Computed values

When Sr₃SbBO₃ [#194] is calculated with r2SCAN with spin–orbit coupling, the spin-splitting energy ΔE (VB) is 0.00 meV, the valence-band linear Rashba/Dresselhaus spin-splitting coefficient is 0.00 eV Å, the conduction band spin-splitting energy is 0.00 meV and the spin-splitting coefficient α for conduction electrons is 0.00 eV Å.
We ran r2SCAN with spin–orbit coupling on C₁₈H₁₄N₂ [#4] and found that its spin-splitting energy ΔE (VB) is 0.00 meV and its conduction band spin-splitting energy is 0.00 meV.
When Na₃Li₃HgBr₈ [#166] is calculated with r2SCAN with spin–orbit coupling, the spin-splitting energy ΔE (VB) is 0.00 meV, the valence-band linear Rashba/Dresselhaus spin-splitting coefficient is 0.00 eV Å, the conduction band spin-splitting energy is 0.00 meV and the spin-splitting coefficient α for conduction electrons is 0.00 eV Å.
When RbInBr2 [Pmmn] is calculated with r2SCAN with spin–orbit coupling, the spin-splitting energy ΔE (VB) is 0.00 meV, the valence-band linear Rashba/Dresselhaus spin-splitting coefficient is 0.00 eV Å, the conduction band spin-splitting energy is 0.00 meV and the spin-splitting coefficient α for conduction electrons is 0.00 eV Å.
When MgZnSi2O6 [Pbca] is calculated with r2SCAN with spin–orbit coupling, the spin-splitting energy ΔE (VB) is 0.00 meV, the valence-band linear Rashba/Dresselhaus spin-splitting coefficient is 0.00 eV Å, the conduction band spin-splitting energy is 0.00 meV and the spin-splitting coefficient α for conduction electrons is 0.00 eV Å.
When C₁₀H₁₇BN₄O₅ [#4] is calculated with r2SCAN with spin–orbit coupling, the spin-splitting energy ΔE (VB) is 0.00 meV and the conduction band spin-splitting energy is 0.00 meV.
We ran r2SCAN with spin–orbit coupling on LaGaZrO₅ [#15] and found that its spin-splitting energy ΔE (VB) is 0.00 meV, its valence-band linear Rashba/Dresselhaus spin-splitting coefficient is 0.00 eV Å, its conduction band spin-splitting energy is 0.00 meV and its spin-splitting coefficient α for conduction electrons is 0.00 eV Å.
We ran r2SCAN with spin–orbit coupling on AlOCl [Pca21] and found that its spin-splitting energy ΔE (VB) is 0.00 meV and its conduction band spin-splitting energy is 0.00 meV.
We ran r2SCAN with spin–orbit coupling on NaAu₂F₇ [#15] and found that its spin-splitting energy ΔE (VB) is 0.00 meV, its valence-band linear Rashba/Dresselhaus spin-splitting coefficient is 0.00 eV Å, its conduction band spin-splitting energy is 0.00 meV and its spin-splitting coefficient α for conduction electrons is 0.00 eV Å.
We ran r2SCAN with spin–orbit coupling on CsC₃ON₃ [#14] and found that its spin-splitting energy ΔE (VB) is 0.00 meV, its valence-band linear Rashba/Dresselhaus spin-splitting coefficient is 0.00 eV Å, its conduction band spin-splitting energy is 0.00 meV and its spin-splitting coefficient α for conduction electrons is 0.00 eV Å.
We ran r2SCAN with spin–orbit coupling on C₂₀H₁₆Br₂ [#2] and found that its spin-splitting energy ΔE (VB) is 0.00 meV, its valence-band linear Rashba/Dresselhaus spin-splitting coefficient is 0.00 eV Å, its conduction band spin-splitting energy is 0.00 meV and its spin-splitting coefficient α for conduction electrons is 0.00 eV Å.
We ran r2SCAN with spin–orbit coupling on Na₃TaSe₃S [#160] and found that its spin-splitting energy ΔE (VB) is 5 meV, its valence-band linear Rashba/Dresselhaus spin-splitting coefficient is 0.08 eV Å, its conduction band spin-splitting energy is 7 meV and its spin-splitting coefficient α for conduction electrons is 0.11 eV Å.
We ran r2SCAN with spin–orbit coupling on Sr₅Sn₂P₆ [#55] and found that its spin-splitting energy ΔE (VB) is 0.00 meV, its valence-band linear Rashba/Dresselhaus spin-splitting coefficient is 0.00 eV Å, its conduction band spin-splitting energy is 0.00 meV and its spin-splitting coefficient α for conduction electrons is 0.00 eV Å.
We ran r2SCAN with spin–orbit coupling on C₂₀H₁₇O₂P [#9] and found that its spin-splitting energy ΔE (VB) is 0.00 meV and its conduction band spin-splitting energy is 0.00 meV.
We ran r2SCAN with spin–orbit coupling on Ga₂Te₂S [#9] and found that its spin-splitting energy ΔE (VB) is 50 meV, its valence-band linear Rashba/Dresselhaus spin-splitting coefficient is 0.49 eV Å, its conduction band spin-splitting energy is 10 meV and its spin-splitting coefficient α for conduction electrons is 0.30 eV Å.
We ran r2SCAN with spin–orbit coupling on PbAl₂Sb₂O₇ [#155] and found that its spin-splitting energy ΔE (VB) is 0.00 meV, its valence-band linear Rashba/Dresselhaus spin-splitting coefficient is 0.07 eV Å and its conduction band spin-splitting energy is 36 meV.